monoclinic yttrium hafnium nitride YHf5N6 [C2/m, #12], (010) face, thickness t = 9.6 Å by r²SCAN → work function 3.4 eV